| Formula | Case | Functional | Remark | Result |
|---|---|---|---|---|
| hafnon (hafnium orthosilicate) | pair made of a phosphorus-on-silicon substitution and a fluorine-on-oxygen substitution, charge 0, atom: Hf with 7 O at 2.10 to 2.26 Å and 1 F at 2.20 Å, 2.2 Å from the defect | r2SCAN ΔSCF | such values missed their lab check, which had only other elements; the frozen core may make Hf's shifts 10 to 20% too large | E_B(Hf 4f) − E_B(Hf 4f, perfect crystal) 0.10 eV; initial-state component of the hafnium 4f XPS chemical shift, referenced to the defect-free host 0.11 eV; final-state contribution to the Hf 4f core-level shift relative to the perfect crystal -0.01 eV |
| La-doped HfO2/SiO2 on Si(001) | Hf atom (bonded to 7 O at 1.99 to 2.30 Å; 1.3 Å into the amorphous HfO2 from the SiO2/HfO2 interface nearest the channel's lower face) in a stack | r2SCAN ΔSCF on HSE06 geometries | atoms' shifts narrowly missed their lab check; one small model of the interface; a final state kept from drawing electrons into an empty level; the frozen core made Hf's shifts 21% too large in test molecules | Hf 4f core-level shift with respect to the mean binding energy in the a-HfO2 interior 0.39 eV |
| HfO2 on Si(001) | Hf atom (bonded to 5 O at 1.99 to 2.08 Å and 1 Cl at 2.73 Å; bonded to the added Cl; 2.5 Å into the amorphous HfO2 from the interface) at a Si dangling bond (backed by three Si) with added Cl (charge 0; at the interface) in a stack | PBEsol ΔSCF on HSE06 geometries | atoms' shifts narrowly missed their lab check; one small model of the interface; a final state kept from drawing electrons into an empty level; the frozen core made Hf's shifts 21% too large in test molecules | ΔE_B(Hf 4f) referenced to the average line position inside the a-HfO2 layer without the defect -0.07 eV; initial-state component of the Hf 4f binding-energy shift, referenced to the average peak position inside the pristine a-HfO2 0.08 eV; final-state contribution to the Hf 4f core-level shift relative to the mean line inside defect-free amorphous HfO2 -0.15 eV |
| a-HfO2 on a-InGaZnO4 | Hf atom (bonded to 6 O at 1.96 to 2.41 Å; 2.8 Å from the defect's centre; 4.6 Å into the amorphous HfO2 from the interface) at interstitial H (charge +1; 3.3 Å into the amorphous HfO2 from the interface) in a stack | r2SCAN ΔSCF on HSE06 geometries | atoms' shifts narrowly missed their lab check; one small model of the interface; the frozen core made Hf's shifts 21% too large in test molecules | ΔE_B(Hf 4f) referenced to the average line position inside the a-HfO2 layer without the defect 0.27 eV |